HSE06 gives monoclinic AgSeF5 (Cc, monoclinic) an E_form of -1.6 eV atom⁻¹.

HSE06 gives Co replacing Nb (CoNb) (3-fold site) in hexagonal perovskite Ba5Nb4O15 (1/4 substitution) a theoretical occupied-unoccupied gap of 0.309 eV, a total magnetization of the cell of 2 μ_B and a highest spin moment of any atom of 1.264 μ_B.

LDA predicts that a (100) slab of tetragonal CaMnIrGe2 (I-4m2, tetragonal) (film thickness 4.0 Å) has a WF of 3.6 eV.

optB88-vdW predicts that CoB2O4 (C2/c) (remark: not the ground state) has a highest spin moment of any atom of 2.585 μ_B.

r2SCAN+rVV10 predicts that a (110) slab of tetragonal RuPt (P4/mmm, tetragonal) (film thickness 5.7 Å) has a theoretical bandgap of 0.0 eV.

EV93 gives a neutral B self-interstitial (B_i) in cubic RbMgBO3 (P2_13, cubic) (simulation box of 24 atoms) a photon energy at which the absorption coefficient reaches 10 μm⁻¹ of 4.925 eV, a reflectance R at λ = 589 nm of 6.993 %, a 589 nm refractive index of 1.719, an Im(ñ) at 589 nm of 0.000, a 193 nm refractive index of 1.807 and an Im(ñ) at 193 nm of 0.203.

PBEsol predicts that a neutral missing O atom (VO) (site 2 of 4) in orthorhombic K3Ta2NbO9 (Cmmm, orthorhombic) (simulation box of 30 atoms) (remark: doubtful: the moment doesn't fit the electron count, so bands are partly filled on this k-mesh) has a total magnetization of the cell of 1.266 μ_B and a highest spin moment of any atom of 0.135 μ_B.

PBEsol predicts that As replacing Te (AsTe) (site 2 of 2) in triclinic Ge7S3Se2Te2 (P1, triclinic) (1/4 substitution) has a cell parameter a of 3.872 angstrom, a b-axis length of 8.761 angstrom, a cell parameter along the c axis of 10.01 angstrom, an average distance from the dopant site to its 6 nearest neighbors of 2.713 angstrom and a volume change per atom of -2.977 %.